Crystal & Space group & System & Theory & Remark & Result \\
\hline
Al$_{2}$SiS & I-42d & - & DFT (PBEsol) & - & volume 21.6 Å³ per atom \\
SrCu2SiSe4 & I-42m & - & HISS & - & volume 23.1 Å³ per atom \\
BaCaTi$_{2}$O$_{6}$ & R3 & - & LDA+U & - & hole conductivity effective mass (directional harmonic mean) 2.128 mₑ \\
Al$_{7}$P$_{2}$Bi$_{3}$Sb$_{2}$ & R3m & - & DFT (PBEsol) & - & heat of formation -0.07 eV atom⁻¹ \\
ordered Mg$_{0.4}$Zn$_{0.6}$Te & Imm2 & - & r2SCAN meta-GGA & without LO-TO splitting & highest optical phonon frequency at Γ 272 cm^-1 \\
K$_{4}$IBrCl$_{2}$F$_{4}$ & Amm2 & - & HSE06 hybrid DFT & - & volume 25.3 Å³ per atom \\
Ga$_{3}$Al$_{2}$N$_{4}$P & Cm & - & DFT (PBEsol) & - & computed E$_{gap}$ 0.31 eV \\
ZnCd$_{3}$Hg$_{2}$Se$_{4}$Te$_{2}$ & Cm & - & DFT (PBEsol) & - & heat of formation -0.39 eV atom⁻¹ \\
Al$_{4}$N$_{2}$PAs & I-4 & - & r2SCANh & - & computed E$_{gap}$ 2.11 eV \\
FrK3I4 & Cmmm & - & r2SCAN meta-GGA & - & lowest zone-centre optic mode frequency (negative when imaginary) 24.43 cm^-1 \\
K$_{4}$H$_{2}$ClBr & P2/m & -1.5% biaxial strain in the (001) plane & HSE06 hybrid DFT & - & lowest zone-centre optic mode frequency (negative when imaginary) 57.52 cm^-1 \\
Cr2Zn & I4/mmm & - & HSE06 hybrid DFT & not the ground state; doubtful & heat of formation 0.90 eV atom⁻¹ \\
Rb2LiIrI6 & P-3m1 & - & DFT-LDA & without LO-TO splitting & highest optical phonon frequency at Γ 257 cm^-1 \\
LuMgNO & P4/mmm & +2% biaxial strain in the (110) plane & rSCAN & - & energy difference ΔE with respect to the unstrained lattice 10.58 meV per atom; average in-plane stress (tensile positive) 7.057 GPa \\
In$_{4}$S$_{4}$TeSe & Imm2 & +1.5% shear strain between [010] and [001] & r2SCAN meta-GGA & - & lowest zone-centre optic mode frequency (negative when imaginary) 35.62 cm^-1; ε$_{∞}$ (isotropic average) 4.967; static refractive index n(0) averaged over directions 2.229 \\
InGa$_{6}$As$_{5}$Sb$_{2}$ & Imm2 & -1% biaxial strain in the (001) plane & PET-OMAD-S (machine-learned potential) & - & volume 24.8 Å³ per atom \\